Within HSE06, BaSr3SnS5 (Cm) is found to have a calculated band gap of 2.29 eV.
Ru incorporated on the Rh sublattice (site 2 of 3) in La₂Rh₄NiAs₃ (No. 21) (1 in 12) was studied in r2SCAN, where its lattice constant a equals 5.989 Å, its lattice constant b equals 5.998 Å, its lattice constant c equals 10.06 Å, its mean distance from the doped site to its 4 nearest neighbours equals 2.489 Å and its change in volume per atom equals -0.126 %.
A (100) slab of ordered In₀.₂Al₀.₈Sb (No. 119) (6.6 Å film) was studied in MGGAC, where its calculated smallest direct gap equals 0.948 eV.
Within r2SCAN+D3(BJ)-ATM, neutral antisite Sb on the Ga sublattice (next to 2 As and 2 Sb) in ordered In₀.₅Ga₀.₅As₀.₇₅Sb₀.₂₅ (No. 25) (32-atom cell, from the pure elements) (remark: doubtful: it includes the strain energy of another functional's geometry) is found to have a defect formation energy of 1.67 eV.
Within r2SCAN, ZrTi₂Ni₄Ge₄ (No. 44) is found to have a mean distance from Ti to its 6 nearest neighbours of 2.729 Å.
PdAuNiSn₂ (No. 156) was studied in MACE-MPA-0 (machine-learned potential), where its lowest optical phonon at the zone centre (negative if imaginary) equals 30.71 cm⁻¹.
Within evGW0@PBEsol, Sc3InCr2O12 (Amm2) is found to have a calculated band gap of 4.36 eV.
Within LDA, Rh incorporated on the Ni sublattice in hexagonal perovskite BaNiO₃ (1 in 6) (remark: doubtful: it includes the strain energy of another functional's geometry) is found to have a substitution energy of 0.55 eV.
Within r2SCAN+D3(BJ), a neutral Hf monovacancy (site 2 of 2) in ordered Hf₀.₈Zr₀.₂Se₂ (No. 12) (45-atom cell) (remark: doubtful: the moment doesn't fit the electron count, so bands are partly filled on this k-mesh) is found to have a net spin moment of the cell of 1.025 μB and a largest spin moment on one atom of 0.174 μB.
Within r2SCAN+rVV10, Mo2SnS6 (P3m1) is found to have a calculated gap between filled and empty levels of 0.097 eV.
Rh incorporated on the Cu sublattice in roquesite (CuInS₂) (1 in 8) was studied in r2SCAN (remark: doubtful: the run may have ended in a false, metastable or unconverged electronic or spin state), where its substitution energy equals 1.69 eV.
A (112̄0) slab of K₆O₂Se (No. 162) (10.3 Å film) was studied in HSE06, where its surface energy equals 0.27 J/m2.